* LaSbS₂F₂ in Pmn2₁, biaxially strained by +2.25% in the (001) plane, cell otherwise fixed: DD-r²SCANH theoretical lowest direct band-gap energy E_dir 2.903 eV
* HgPbSnO₂Cl₂ in Cm: DFT (PBEsol) theoretical lowest direct band-gap energy E_dir 2.030 eV
* ordered SnS₁.₇₅Se₀.₂₅ in R3m, P = 6 GPa: hybrid DFT (HSE06) theoretical lowest direct band-gap energy E_dir 1.596 eV
* Zn₂Cd₂SeTe₃ in Cm: DFT (LDA) theoretical lowest direct band-gap energy E_dir 0.344 eV
* ordered Zr₀.₇₅Ti₀.₂₅S₂ in R3̄m: TASK theoretical lowest direct band-gap energy E_dir 1.188 eV
* TlCs₄I₄Cl in I4, uniaxially strained by -0.8% along [100]: DFT (PBEsol) theoretical lowest direct band-gap energy E_dir 3.734 eV
* AuBa₂O₂F in R3̄m: hybrid DFT (HSE06) theoretical lowest direct band-gap energy E_dir 3.614 eV, Voigt–Reuss–Hill shear modulus 11.88 GPa, polycrystalline Young's modulus (Hill) 32.85 GPa, elastic stiffness constant C11 75.07 GPa, elastic stiffness constant C12 52.49 GPa, elastic stiffness constant C13 34.11 GPa
* Cs₃SO₄F in P4̄3m: vdW-DF3-opt2 theoretical lowest direct band-gap energy E_dir 4.485 eV
* Sn₂ScLiO₆ in R3, uniaxially strained by -1.2% along [0001]: hybrid DFT (HSE06) theoretical lowest direct band-gap energy E_dir 4.618 eV, ΔE vs. the undeformed cell 1.027 meV per atom, uniaxial tensile stress (negative in compression) -2.408 GPa
* fergusonite lutetium tantalate in C2/c, uniaxially strained by -1% along [001]: vdW-DF-cx theoretical lowest direct band-gap energy E_dir 4.163 eV
* AlBN₂ in P4̄m2, P = 2 GPa: vdW-DF theoretical lowest direct band-gap energy E_dir 3.507 eV
* ZrBaAs₂O₈ in P3̄: B3LYP theoretical lowest direct band-gap energy E_dir 6.252 eV